DFT results

With r2SCAN+rVV10, we obtain for monoclinic C<sub>13</sub>H<sub>12</sub>Cl<sub>2</sub>O<sub>5</sub> (space group P2<sub>1</sub>, no. 4) a mean electron effective mass of 4.80 electron masses. With r²SCAN, we obtain for tetragonal tantalum vanadium boride Ta<sub>2</sub>VB<sub>2</sub> (space group P4/mbm, no. 127) a mean Bader charge (Ta) of 1.08 e, a mean Bader charge (V) of 0.71 e and a mean Bader charge (B) of -1.43 e. With r²SCAN, we obtain for orthorhombic Li2Ca7TlN2 (space group Cmmm, orthorhombic) a computed band gap of 0.00 eV. With r²SCAN, we obtain for tetragonal ordered BaMg<sub>2</sub>In<sub>1.5</sub>Al<sub>0.5</sub> (space group P-4m2, no. 115) a reflectance (450 nm) of 52 %, a reflectance (550 nm) of 49 %, a reflectance (633 nm) of 51 % and a reflectance (650 nm) of 51 %. Calculations on tetragonal La-Au-In compound LaAu<sub>5</sub>In (space group I-4m2, no. 119) with r²SCAN yield a formation energy of -0.57 eV per atom. Calculations on monoclinic ordered PbZr<sub>0.5</sub>Ti<sub>0.5</sub>O<sub>3</sub> (space group Pm, no. 6) with r²SCAN yield an electrons per atom (filled shells, Ti 3d) of 2.0, a band centre from the valence band top (filled shells, Ti 3d) of -3.32 eV, an electrons per atom (filled shells, O 2p) of 4.9 and a band centre from the valence band top (filled shells, O 2p) of -2.50 eV. Calculations on monoclinic silicon diphosphate with r²SCAN yield a gap slope with pressure of 75.5 meV/GPa, a computed gap slope with log volume of -6.38 eV and a hydrostatic bulk modulus of 84.4 GPa. With r²SCAN, we obtain for rhombohedral Ag-In compound AgIn<sub>3</sub> (space group R-3m, no. 166) an interband ε2 (3 eV) of 6.5 and an interband ε2 (5 eV) of 1.4. With r²SCAN, we obtain for monoclinic Mg-Pd-Zn compound Mg<sub>7</sub>Pd<sub>2</sub>Zn<sub>2</sub> (space group C2/m, no. 12) a unscreened plasma energy of free electrons of 6.02 eV, a least unscreened plasma energy over polarisations of 5.36 eV, a lowest plasmon of 11.67 eV, a plasmonic quality −ε1/ε2 at 633 nm of 1.0, a sunlight absorbed by an opaque piece of 24 % and a daylight through a 10 nm film of 23 %. Calculations on orthorhombic potassium lanthanum copper sulfide KLa<sub>2</sub>CuS<sub>4</sub> (space group Cmcm, no. 63) with r2SCAN+rVV10 yield a volume of 25.5 Å³ per atom. Calculations on tetragonal Mo-Cr-Pd compound MoCr<sub>2</sub>Pd<sub>9</sub> (space group P4/mmm, no. 123) with r²SCAN yield an electrons per atom (filled shells, Mo 4d) of 5.0, a band centre from the Fermi level (filled shells, Mo 4d) of -3.06 eV, an electrons per atom (filled shells, Cr 3d) of 4.8, a band centre from the Fermi level (filled shells, Cr 3d) of -1.78 eV, an electrons per atom (filled shells, Pd 4d) of 9.3 and a band centre from the Fermi level (filled shells, Pd 4d) of -3.01 eV. Calculations on rhombohedral cobalt iron protactinium oxide Co<sub>2</sub>FePaO<sub>6</sub> (space group R3, no. 146) with HSE yield a computed band gap of 3.03 eV. With r²SCAN, we obtain for tetragonal Cr-Pd-Pt compound CrPd<sub>3</sub>Pt<sub>12</sub> (space group P4/mmm, no. 123) a states at Fermi level with spin-orbit coupling of 1.55 per eV per atom. With HSE, we obtain for monoclinic C<sub>14</sub>H<sub>9</sub>ClN<sub>4</sub>O<sub>2</sub> (space group P2<sub>1</sub>, no. 4) a computed least direct gap of 3.01 eV and a computed band gap with spin-orbit coupling of 3.01 eV. Calculations on Y2Cu3AgAl4 (space group P-4m2) with r²SCAN yield a states at the Fermi level of 0.44 per eV per atom. With r2SCAN+SOC, we obtain for orthorhombic ordered Rb<sub>1.5</sub>Na<sub>0.5</sub>S (space group Ibam, no. 72) a valence spin splitting of 0.00 meV, a valence spin splitting coefficient α of 0.00 eV Å, a conduction spin splitting of 0.00 meV and a conduction spin splitting coefficient α of 0.00 eV Å.